Simulation summary

a learned potential, which relaxed it where DFT didn't gives Hf2CuGaAs2 [P-4m2] a volume, as a learned potential alone relaxes it of 17.69 Å³ per atom, a formation energy, as a learned potential alone relaxes it of -0.622 eV per atom and an energy above rivals, as a learned potential alone relaxes it of 217 meV per atom.
PBEsol gives Os2Be3Si [C2] a volume of 10.7 Å³/atom.